Computed values

Q: What does LDA give for NaSb in P6_3/mmc (initialized in the NiAs-type phase) (remark: doubtful: it includes the strain energy of another functional's geometry)?
A: The ΔE relative to P21/c is 488.1 meV atom⁻¹.

Q: What does PBE give for t-HfO2?
A: The ΔE relative to P21/c is 55.44 meV atom⁻¹.

Q: What does LDA give for ZrSe2 in P4_2/nmc (remark: doubtful: it includes the strain energy of another functional's geometry)?
A: The ΔE relative to P21/c is 180.0 meV atom⁻¹.

Q: What does TPSS give for tetragonal WO3 in P4/ncc (remark: doubtful: it includes the strain energy of another functional's geometry)?
A: The ΔE relative to P21/c is 2.65 meV atom⁻¹.

Task: estimate the WC result for Ag2Te in I4/mmm (remark: doubtful: it includes the strain energy of another functional's geometry).
Answer: ΔE relative to P21/c 72.15 meV atom⁻¹

Q: What does MACE-MPA-0 (machine-learned potential) give for HMnO2 in I4/m?
A: The ΔE relative to P21/c is 64.73 meV atom⁻¹.

Task: estimate the PBEsol result for rutile-type ZrO2 (remark: doubtful: it includes the strain energy of another functional's geometry).
Answer: ΔE relative to P21/c 85.59 meV atom⁻¹

Q: What does PBEsol give for Na3YCl6 in Fm-3m?
A: The ΔE relative to P21/c is 137.9 meV atom⁻¹.